Compound	System	Functional	Remark	Ground-state spin multiplicity
gaseous IrMeCl⁺	cation of: chloro(methyl)iridium	ωB97M-V//ωB97X-D3(BJ)	-	3
gaseous IrClBr3⁺	cation of: tribromochloroiridium	ωB97M-V//ωB97X-D3(BJ)	-	1
gaseous Ag(iPr-fmd)	iPr-fmd: N,N'-diisopropylformamidinato	ωB97M-V//PBE0-D3(BJ)	-	1
gaseous Zr(OH)⁺	cation of: hydroxozirconium	ωB97M-V//ωB97X-D3(BJ)	-	3
gaseous RhOF2⁺	cation of: difluorooxorhodium	ωB97M-V//ωB97X-D3(BJ)	a ground state's spin is unsure	1
gaseous Ru(mmp)3	mmp: 1-methoxy-2-methyl-2-propoxo	ωB97M-V//PBE0-D3(BJ)	-	2
gaseous CoCl2(PMe3)⁺	cation of: dichloro(trimethylphosphine)cobalt	ωB97M-V//ωB97X-D3(BJ)	-	3
gaseous Ta(OH)⁻	anion of: hydroxotantalum	ωB97M-V//ωB97X-D3(BJ)	-	4